Within the Boltzmann equation for a metal (r2SCAN, scaled by Ziman's formula, with PBEsol's spin-orbit correction), Mg5Pd5Sb in P3m1 (spin-orbit: if heavy) is found to have an electrical resistivity due to phonon scattering at 77 K in the Ziman approximation, using r2SCAN with any correction for spin-orbit interaction of 1.78 μΩ cm.